Computed values

According to HSE06@PBE, the CsCl(1 1 0) surface (space group Pm-3m) (14.0 Å film) has an electron affinity of 0.71 eV.